Simulation summary

formula & space group & theory & spin Hall conductivity in r2SCAN [ħ/e S/cm] & spin Hall conductivity in r2SCAN with the spin along its own flow [ħ/e S/cm] \\
\hline
Hf4CO & P2/m & r2SCAN, intrinsic part, bands filled at 300 K & -230 & 185 \\
Ca2Cu3 & Cmce & r2SCAN, intrinsic part, bands filled at 300 K & 140 & 92 \\